Calculated properties

non-crystalline SiO2 with 4.1 surface OH groups per square nanometer, reaction O-H* + MoOCl4 → O-MoOCl3* + HCl at a full inhibitor layer of acetic acid (bound by AcOH + OH* → C2H3O2* + H2O; 3.4 per nm²), less one molecule per cell,, lateral cell area: 1.45 nm² / rev-vdW-DF2//r2SCAN+rVV10 (remark: not checked against measurements; one patch of a glass that a learned potential made; the slab has a lower form) / ΔE‡ relative to the separated reactants 0.30 eV / reaction barrier from the adsorbed state 1.10 eV / shift of the transition-state energy by the inhibitor, inhibited less uninhibited surface, each at its best site 0.58 eV / E(adsorbed products) − E(separated reactants) -0.45 eV / reaction energy from the separated reactants to the separated products -0.18 eV